HSE predicts that LaPtSb (space group F-43m) has a calculated band gap of 0.88 eV.

HSE predicts that Bi2HfF11 (space group Ibam) has a calculated band gap of 0.00 eV.

HSE predicts that niobium triselenide (space group P21/m) has a calculated band gap of 0.00 eV.

r²SCAN gives Ru(TeO3)2 (space group P21/c) a calculated band gap of 0.69 eV.

HSE gives PtVS2 (space group R-3m) a calculated band gap of 0.00 eV.

r²SCAN gives La2Ni4Sn3Ge (space group P-4m2) a calculated band gap of 0.00 eV.

HSE gives LiLa3SnS7 (space group P63) a calculated band gap of 3.09 eV. In experiments on it, the band gap is 2.4 eV (hexagonal).

HSE predicts that Sr5Sn2P6 (space group Pbam) has a calculated band gap of 0.75 eV.